Q: What does PBE give for cubic AgInS₂ (silver indium sulfide) [F4̄3m]?
A: The D_calc is 1.85 g/cm3, the energy above the lowest-energy combination of other phases is 262 meV atom⁻¹ and the cohesion energy is 2.92 eV atom⁻¹.
In the lab, AgInS2 (chalcopyrite, I-42d) shows a density of 5 g/cm³ (low-temperature form).

Q: What does PBE give for cubic NbF₃ (niobium fluoride) [Pm3̄m]?
A: The D_calc is 3.46 g/cm3, the energy above the lowest-energy combination of other phases is 204 meV atom⁻¹, the cohesion energy is 5.28 eV atom⁻¹ and the density of states at the Fermi energy is 0.56 per eV per atom.
In experiments on it, the density is 4.02 g/cm³.

Task: estimate the r²SCAN result for trigonal AgSbP₂Se₆ [P3̄1c] (no spin).
Answer: D_calc 4.72 g/cm3 and cohesion energy 2.93 eV atom⁻¹

Task: estimate the PBE+U result for monoclinic CsCr₂F₆ (cesium chromium fluoride) [C2/m].
Answer: D_calc 3.81 g/cm3

Q: What does r²SCAN give for ReO(CN) [P3m1]?
A: The D_calc is 7.36 g/cm3, the energy above the lowest-energy combination of other phases is 584 meV atom⁻¹, the cohesion energy is 5.75 eV atom⁻¹ and the density of states at the Fermi energy is 0.49 per eV per atom.

Task: estimate the r2SCAN+U result for Co3TeO6 [C2/c].
Answer: D_calc 5.88 g/cm3 and energy above the lowest-energy combination of other phases -16 meV atom⁻¹

Q: What does r²SCAN give for hexagonal WTi₂B₂P₂ [P6₃/mmc] (no spin)?
A: The D_calc is 7.19 g/cm3, the cohesion energy is 6.16 eV atom⁻¹ and the density of states at the Fermi energy is 0.20 per eV per atom.

Q: What does PBE give for D022 Al₃V?
A: The D_calc is 3.71 g/cm3, the energy above the lowest-energy combination of other phases is -94 meV atom⁻¹, the cohesion energy is 4.21 eV atom⁻¹ and the density of states at the Fermi energy is 0.22 per eV per atom.

Task: estimate the r2SCAN+rVV10 result for orthorhombic MgI₂ (magnesium iodide) [Cmce].
Answer: D_calc 4.41 g/cm3 and cohesion energy 2.79 eV atom⁻¹
Experiment gives MgI2 (P-3m1) a density of 4.43 g/cm³ (298 K) and a cohesive energy of 2.52 eV per atom (heats of formation).

Q: What does r2SCAN+U give for orthorhombic CsMnBr₄ (cesium manganese bromide) [C222₁]?
A: The D_calc is 3.33 g/cm3 and the energy above the lowest-energy combination of other phases is 122 meV atom⁻¹.

Task: estimate the r2SCAN+rVV10 result for rhombohedral SrPbHf₂O₆ (strontium lead hafnium oxide) [R3].
Answer: D_calc 9.04 g/cm3, energy above the lowest-energy combination of other phases 10 meV atom⁻¹ and cohesion energy 6.82 eV atom⁻¹

Q: What does r2SCAN+U give for monoclinic K₃Fe₂P₃O₁₂ [C2/c]?
A: The D_calc is 3.00 g/cm3 and the energy above the lowest-energy combination of other phases is -11 meV atom⁻¹.

Q: What does r²SCAN give for orthorhombic BaMnSnP₂ (barium manganese tin phosphide) [Cmcm]?
A: The D_calc is 4.88 g/cm3, the energy above the lowest-energy combination of other phases is 71 meV atom⁻¹, the cohesion energy is 3.82 eV atom⁻¹ and the density of states at the Fermi energy is 0.09 per eV per atom.

Q: What does r²SCAN give for monoclinic Mg₃V₂O₅ (magnesium vanadium oxide) [P2₁/m]?
A: The D_calc is 4.43 g/cm3, the energy above the lowest-energy combination of other phases is 21 meV atom⁻¹ and the cohesion energy is 5.53 eV atom⁻¹.

Q: What does r²SCAN give for monoclinic ThN₂ (thorium nitride) [C2/c]?
A: The D_calc is 10.05 g/cm3, the energy above the lowest-energy combination of other phases is 146 meV atom⁻¹ and the cohesion energy is 6.46 eV atom⁻¹.

Task: estimate the r2SCAN+rVV10 result for tetragonal AuCsBrCl₂ [I4/mmm].
Answer: D_calc 5.20 g/cm3, energy above the lowest-energy combination of other phases 14 meV atom⁻¹ and cohesion energy 2.92 eV atom⁻¹

Task: estimate the r²SCAN result for monoclinic Rb₂CrHfO₄ (rubidium chromium hafnium oxide) [P2/m].
Answer: D_calc 6.20 g/cm3, energy above the lowest-energy combination of other phases 139 meV atom⁻¹ and cohesion energy 5.23 eV atom⁻¹

Q: What does r²SCAN give for cubic K₂MgFeH₆ (potassium magnesium iron hydride) [Fm3̄m] (no spin)?
A: The D_calc is 2.53 g/cm3 and the cohesion energy is 2.36 eV atom⁻¹.

Task: estimate the r²SCAN result for double perovskite InNaCs₂F₆.
Answer: D_calc 4.90 g/cm3 and cohesion energy 4.03 eV atom⁻¹
When it is measured, the density is 4.87 g/cm³ (K2NaCrF6 type, X-ray density).

Q: What does PBE give for tetragonal MnGa₂S₄ (manganese gallium sulfide) [I4̄]?
A: The D_calc is 3.43 g/cm3, the energy above the lowest-energy combination of other phases is -1 meV atom⁻¹ and the cohesion energy is 3.72 eV atom⁻¹.
As measured, MnGa2S4 (α, C2/c) has a density of 3.6 g/cm³ (X-ray density).

Task: estimate the r²SCAN result for tetragonal SnRhMn₂ [I4̄m2].
Answer: D_calc 8.77 g/cm3, energy above the lowest-energy combination of other phases -18 meV atom⁻¹, cohesion energy 4.14 eV atom⁻¹ and density of states at the Fermi energy 0.41 per eV per atom

Task: estimate the r2SCAN+U result for rhombohedral YFeF₆ (yttrium iron fluoride) [R3̄].
Answer: D_calc 3.41 g/cm3 and energy above the lowest-energy combination of other phases 57 meV atom⁻¹

Task: estimate the r2SCAN+rVV10 result for rhombohedral SrPb₄S₅ (strontium lead sulfide) [R3̄m].
Answer: D_calc 6.75 g/cm3, energy above the lowest-energy combination of other phases 14 meV atom⁻¹ and cohesion energy 4.00 eV atom⁻¹

Q: What does r²SCAN give for trigonal Sr₃MgTa₂O₉ (strontium magnesium tantalum oxide) [P3̄m1]?
A: The D_calc is 6.84 g/cm3 and the cohesion energy is 6.55 eV atom⁻¹.